DFT results

[r²SCAN+rVV10] Al₅As₂NP₂ (space group R3m): reciprocal of the direction-averaged inverse hole effective mass = 0.330 mₑ
[DFT (PBEsol)] Sb₂SeTe₂, two-dimensional structure, uniaxial ε = +2% along the shortest lattice translation: reciprocal of the direction-averaged inverse hole effective mass = 0.496 mₑ